r2SCAN gives orthorhombic Ba2SiS4 (Pnma) a formation enthalpy of -1.89 eV atom⁻¹.